DFT results

PBEsol gives a (10-10) slab of hexagonal molybdenum mononitride (space group P6_3/mmc) (12.3 Å thick) a density of states N(E) averaged over approximately EF ± 0.2 eV of 0.525 states/eV per atom. revPBE gives a (111) surface slab of gold (t ≈ 9 Å, outermost Au atoms replaced with In) (remark: doubtful) a density of states N(E) averaged over approximately EF ± 0.2 eV of 0.382 states/eV per atom.